Simulation summary

Task: estimate the HSE06 hybrid DFT result for PbHgSe2 (space group P-3m1) (remark: doubtful: it includes the strain energy of another functional's geometry).
Answer: formation energy -0.31 eV/atom

Q: What does r2SCAN meta-GGA give for SbAlO3 (space group Cm, #8)?
A: The formation energy is -2.31 eV/atom.